Simulation summary

Task: estimate the PBEsol ΔSCF on r2SCAN+rVV10 geometries result for a surface O atom (bonded to H and Ta, and to Ti of the adsorbate; donating an H bond to O; 1.1 Å below the adsorbate-free surface's top heavy atom) beside the adsorbed product of the step O-Ti(OiPr)3* + H2O → O-Ti(OH)(OiPr)2* + iPrOH (earlier: Ti(OiPr)4 binds at O-H and loses OiPr as iPrOH) on amorphous Ta2O5 with 4.7 OH per nm² (coverage 0.79 per nm²) (remark: its lab check passed, but had no case like this; one small patch, and a learned potential made the glass; the surface is metastable, as it has a lower form; the product may have lower forms).
Answer: O 1s core-level binding energy (CLBE, from the surface's pre-adsorption vacuum level, aligned to one measured peak) 536.06 eV and O 1s CLS relative to the substrate component 0.72 eV